DFT results

formula	symmetry	case	method	remark	result
amorphous In-Zn mixed oxide with a molar In-to-Zn ratio of 1:2	-	O atom (bonded to 4 In; 3.15 Å from the defect) at interstitial H (charge +1; as a hydroxyl; nearest metals Zn at 2.4 Å, Zn at 2.6 Å, Zn at 2.6 Å, In at 2.7 Å and In at 2.8 Å)	r2SCAN	not checked against measurements; a learned potential made the glass; without the cell's charged background, about 0.2 eV higher per unit of positive charge; with the core hole its sign may differ	O 1s binding energy shift in the initial-state approximation, relative to the O mean in the pristine film -0.34 eV; initial-state O 1s core-level shift (CLS) from the same atom's binding energy in the pristine structure 0.11 eV
the reaction SiH3OC(CH3)(CHC(CH3)(O))* → acac* + SiH3* on Sc/Si-terminated ScSi(010) (axes c < a < b)	-	acac: acetylacetonate	harmonic transition-state theory on rev-vdW-DF2	this method missed its lab check on barriers; the program warned about an electronic state; it probably has a faster way to split	log10(k$_{rev}$/s⁻¹) at 300 °C, per site at unit coverages 5.9; common logarithm of the reaction probability per molecule striking the surface from the gas at 300 °C 0.0
wurtzite GaN with a Sc cation site fraction of 16.7% and every dopant column along c fully occupied	-	stress-free, Ga40Sc8N48 cell, single domain	LDA	not checked against measurements	piezoelectric modulus e$_{33}$ 1.25 C/m²; piezoelectric modulus e$_{31}$ -0.51 C/m²; piezoelectric modulus e$_{15}$ -0.31 C/m²; e$_{31}$,f -0.96 C/m²
gas-phase dissociation MoCp2Br → MoCpBr + Cp	-	-	PBE0-D3(BJ)//ωB97X-D3(BJ)	not checked against measurements	BDE at 0 K 3.57 eV
a free-standing (011) film of 8 cation layers cut from polar orthorhombic (Pca21) HfO2	-	polar axis c, with 1 × (O replaced by NH) on each face per 37 Å² cell	r2SCAN+rVV10	not checked against measurements; it may have no barrier to the lower form; only metastable	effective coordination number (ECoN) of cation layer 1 from the positive polar face 5.3; effective coordination number (ECoN) of cation layer 2 from the positive polar face 6.6; effective coordination number (ECoN) of cation layer 3 from the positive polar face 6.4; effective coordination number (ECoN) of cation layer 4 from the positive polar face 6.2; effective coordination number (ECoN) of cation layer 5 from the positive polar face 6.6; effective coordination number (ECoN) of cation layer 6 from the positive polar face 6.8
amorphous In-Ga-Zn oxide (In:Ga:Zn = 5:1:3)	-	In atom (neighbours O at 2.15, 2.21, 2.22, 2.34 and 2.48 Å; H at 1.86 Å; nearest metal Zn at 3.12 Å; 1.86 Å from the defect) at an O vacancy holding one H (charge +1; as H on metal; the missing O was bonded to 3 In and 1 Zn; nearest metals In at 2.0 Å, In at 2.2 Å, Zn at 2.2 Å, In at 2.7 Å and In at 3.5 Å)	HSE06 ΔSCF on r2SCAN geometries	not checked against measurements; a learned potential made the glass; without the cell's charged background, about 0.2 eV higher per unit of positive charge	In 3d core-level binding energy shift relative to the In average in the defect-free film 0.34 eV
rutile SnO2	P42/mnm	Ga on Sn's site next to interstitial H, in its lowest form at each charge	HSE06	not checked against measurements	ε(1+/0) − E$_v$ 0.27 eV; pressure coefficient of the energy separation from the VBM up to the (+1/0) level -8 meV/GPa; pressure coefficient of the energy separation from the (+1/0) level up to the CBM 63 meV/GPa
interstitially incorporated Cu in amorphous La$_2$Hf$_2$O$_7$	-	charge -1, Fermi level at mid-gap, mean over cells' lowest sites	r2SCAN+rVV10 on r2SCAN geometries	not checked against measurements; a learned potential made the glass	dissolution energy relative to bulk Cu 2.77 eV; solution energy relative to a free Cu atom -1.36 eV